First-principles data

Within PET-OMat-S (machine-learned potential), AgCs$_{2}$SbCl$_{6}$ double perovskite [#225] (ε$_{biax}$ = +3% in the (001) plane) is found to have an energy relative to the unstrained cell of 4.056 meV/atom and a mean in-plane stress, positive in tension of 0.651 GPa.
Within DFT (PBE), Zn$_{3}$SiO$_{5}$ [#129] ((001) in-plane biaxial strain of +1%, no out-of-plane cell relaxation) is found to have an energy relative to the unstrained cell of 1.828 meV/atom and a mean in-plane stress, positive in tension of 3.014 GPa.
Within DFT (PBEsol), Nb$_{2}$BiTaLi$_{4}$O$_{12}$ [#146] (+1.5% strain applied along the [0001] axis) is found to have an energy relative to the unstrained cell of 1.500 meV/atom and a uniaxial stress, positive in tension of 2.983 GPa.
Within PET-OMat-S (machine-learned potential), KLaTi2O6 [I-42m] (+2% uniaxial strain along [001]) is found to have an energy relative to the unstrained cell of 3.174 meV/atom and a uniaxial stress, positive in tension of 4.116 GPa.
Within SevenNet-0 (machine-learned potential), SiC$_{3}$ [#160] ((0001) in-plane biaxial strain of +1.5%, no out-of-plane cell relaxation) is found to have an energy relative to the unstrained cell of 7.999 meV/atom and a mean in-plane stress, positive in tension of 10.37 GPa.
Within WC, oldhamite (CaS) (+1% strain applied along the [001] axis) (remark: doubtful: it includes the strain energy of another functional's geometry) is found to have an energy relative to the unstrained cell of 2.263 meV/atom.
Within MACE-MPA-0 (machine-learned potential), MoSiC$_{2}$ [#186] (ε$_{biax}$ = -1% in the (0001) plane) is found to have an energy relative to the unstrained cell of 2.122 meV/atom and a mean in-plane stress, positive in tension of -2.970 GPa.
Within DFT (r2SCAN), WLa$_{2}$O$_{6}$ [#19] (+2% strain applied along the [010] axis) is found to have an energy relative to the unstrained cell of 2.133 meV/atom and a uniaxial stress, positive in tension of 2.559 GPa.